Calculated properties

We ran PBEsol on monoclinic Co₃Ni₃P₂As₄ [Cm, monoclinic] (+1.6% isotropic strain within the (010) plane) and found that its average volume per atom is 13 Å3/atom. We ran PBE+D3(BJ) on rhombohedral PbZnSiS₄ [R3m, rhombohedral] (under an applied pressure of 4.5 GPa) and found that its unit cell dimension a is 3.459 Å, its c-axis lattice parameter is 40.36 Å, its calculated density is 5.110 g cm⁻³, its mean nearest-neighbour (NN) spacing is 2.387 Å, its shortest bond length from Pb to its first coordination sphere is 2.607 Å and its maximum first-shell Pb–neighbour separation r_max is 2.607 Å. When hexagonal ZnSiN₂ [P-6m2, hexagonal] is calculated with rVV10 (remark: without LO-TO splitting), the top zone-centre optical mode is 680 cm^-1. As measured, GaAs (zincblende, F-43m) has a band gap of 1.4 eV. When WZ GaAs is calculated with GW (G₀W₀@PBE), the calculated Eg (direct) is 0.920 eV.